With r2SCAN+rVV10, we obtain for W(110) on BeAl2O4(101) (olivine structure) an equilibrium interfacial distance d_0 of 1.83 Å. Calculations on ScPO4 (110) (I41/amd) deposited on Zn2PN3 (100) (Cmc21) with r2SCAN+rVV10 with HSE06 band edges yield a valence-band edge of the film above that of the substrate of -3.95 eV and a conduction-band edge of the film above that of the substrate of -1.45 eV. With r2SCAN+rVV10, we obtain for Cmcm ZrSi2(010) on P6222 CrSi2(10-10) a minimum interfacial distance of 2.35 Å. Calculations on CuGaS2 (110) (I-42d) deposited on ScTaO4 (110) (P2/c) with r2SCAN+rVV10 with HSE06 band edges yield a valence-band edge of the film above that of the substrate of 3.02 eV and a conduction-band edge of the film above that of the substrate of -0.59 eV. Calculations on an Ir (110) (Fm-3m)/YCuS2 (001) (Pnma) junction with r2SCAN+rVV10 yield a minimum interfacial distance of 2.21 Å and an interface dipole of 0.11 eV. Calculations on NiAl (110) bonded to X1 oxyorthosilicate-structured La2SiO5 (100) with r2SCAN+rVV10 yield an equilibrium interfacial distance d_0 of 2.45 Å. Calculations on ZnSnP2 (110) (I-42d) deposited on CdSiAs2 (110) (I-42d) with r2SCAN+rVV10 with HSE06 band edges (remark: not checked against measurements) yield a valence-band edge of the film above that of the substrate of -0.18 eV and a conduction-band edge of the film above that of the substrate of 0.09 eV. With r2SCAN with HSE06 band edges, we obtain for Ta2C on diamond(111) (remark: this method failed its lab check) an n-SBH of 4.65 eV and a p-SBH of 0.64 eV. Calculations on a SeO2 (100) (P42/mbc)/HfSiO4 (110) (I41/amd) junction with r2SCAN+rVV10 yield a separation work of 0.51 J/m2, a minimum interfacial distance of 2.27 Å and an interface dipole of -0.37 eV. Calculations on a NbP (101) (I41md)/MoTe2 (001) (P21/m) junction with r2SCAN+rVV10 yield a separation work of 0.69 J/m2, a minimum interfacial distance of 2.77 Å and a contact potential of -0.24 eV. Calculations on Al0.0625Ga0.9375As0.5P0.5/In0.1875Al0.75Ga0.0625P on AlAs0.25P0.75(001) with HSE06 with spin–orbit coupling yield a conduction-band edge of the second layer above that of the first layer of -0.467 eV, a valence-band edge of the first layer above that of the second layer of 0.692 eV, a calculated band gap of the first layer of 1.984 eV and a calculated band gap of the second layer of 2.208 eV. Calculations on Pt (111) bonded to scheelite-structured BaWO4 (001) with r2SCAN+rVV10 yield an equilibrium interfacial distance d_0 of 2.26 Å. Calculations on In0.625Al0.375P/In0.125Ga0.875As on In0.125Al0.875As(001) with HSE06 with spin–orbit coupling yield a conduction-band edge of the second layer above that of the first layer of -0.562 eV, a valence-band edge of the first layer above that of the second layer of -0.661 eV, a calculated band gap of the first layer of 2.245 eV and a calculated band gap of the second layer of 1.023 eV. Calculations on a Hf3Si2 (111) (P4/mbm)/AgLaOS (103) (P4/nmm) junction with r2SCAN+rVV10 yield a minimum interfacial distance of 2.03 Å and an interface dipole of 0.12 eV. Calculations on a TaGe2/InGaAs2 (110) stack with r2SCAN with HSE06 band edges (remark: this method failed a lab check: a barrier's change between two contacts on one III–V crystal; this method failed a lab check: a barrier's change between two nitrides or other such compounds on Si or Ge) yield an n-SBH of -0.13 eV and a p-SBH of 0.65 eV. With r2SCAN+rVV10, we obtain for a BaNb7O9 (001) (P4/mmm)/AgInO2 (01-12) (R-3m) junction a minimum interfacial distance of 2.11 Å and an interface dipole of -1.58 eV.